DFT results

1. NbAu (space group Pnma): DFT-HSE06 average volume per atom 18 Å3/atom
2. In2Ga3Al2As7 (space group R3m): DFT-r2SCAN electron band mass 0.05 mₑ
3. Mg4Be3S6Se (space group R3m): DFT-PBEsol calculated band-gap energy 2.7 eV
4. Al2Ge2O7 (space group C2/m), under 9 GPa pressure: GLLB-SC electron band mass 0.42 mₑ